At the PBE level, 2H-CuInO₂ ((0001) in-plane biaxial strain of +3.6%) shows an out-of-plane strain ε⊥ for the (0001) orientation of -2.185 %.